D022 TaAl3 | optB88-vdW | lowest ω_opt(Γ) (< 0 if imaginary): 151.7 cm^-1
YAgSTe (No. 25) | PBEsol | lowest ω_opt(Γ) (< 0 if imaginary): 65.60 cm^-1
NbFe6Si6 (No. 191) | SevenNet-0 (machine-learned potential) | lowest ω_opt(Γ) (< 0 if imaginary): 56.83 cm^-1
wurtzite CdSe (P63mc), +1% uniaxial strain along [0001] | rev-vdW-DF2 | lowest ω_opt(Γ) (< 0 if imaginary): 38.70 cm^-1
CrFeNiCu (No. 99) | MACE-MPA-0 (machine-learned potential) | lowest ω_opt(Γ) (< 0 if imaginary): 122.0 cm^-1
Mg5Co9P7 (P-6) | PET-OMat-S (machine-learned potential) | lowest ω_opt(Γ) (< 0 if imaginary): 105.5 cm^-1
YTlO3 (No. 155) | r2SCAN+D3(BJ) | lowest ω_opt(Γ) (< 0 if imaginary): 104.9 cm^-1
Ca2TiSnO6 (No. 123) | rigid-ion Morse (force field) | lowest ω_opt(Γ) (< 0 if imaginary): -188.3 cm^-1
GeNbO3 (No. 38) | SevenNet-0 (machine-learned potential) | lowest ω_opt(Γ) (< 0 if imaginary): -139.7 cm^-1
chalcopyrite CuGaSe2 (I-42d), at 2 GPa | PBEsol | lowest ω_opt(Γ) (< 0 if imaginary): 60.58 cm^-1
NaBiSeTe (No. 156) | PET-OMat-S (machine-learned potential) | lowest ω_opt(Γ) (< 0 if imaginary): 41.97 cm^-1
CdHg2Te3 (No. 156) | SevenNet-0+D3(BJ) (machine-learned potential) | lowest ω_opt(Γ) (< 0 if imaginary): 16.49 cm^-1
In2AlAs3 (No. 156) | MACE-MPA-0+D3(BJ) (machine-learned potential) | lowest ω_opt(Γ) (< 0 if imaginary): 27.03 cm^-1
ordered In0.5Ga0.5P (No. 31), biaxially strained by -2.25% in the (001) plane | PBE | lowest ω_opt(Γ) (< 0 if imaginary): 59.35 cm^-1
Ag2SnBr6 (Fm-3m) | PET-OMAD-S (machine-learned potential) | lowest ω_opt(Γ) (< 0 if imaginary): -88.33 cm^-1
NaCl (No. 194) | PET-OMat-S (machine-learned potential) | lowest ω_opt(Γ) (< 0 if imaginary): 81.31 cm^-1